Computed values

lead(II) zirconate (space group Pbam), Ru_Zr
functional: hybrid DFT (HSE06)
shortest Ru–O separation, defect charge -4: 1.93 angstrom
displacement of Ru from the lattice site in charge state -4: 1.08 angstrom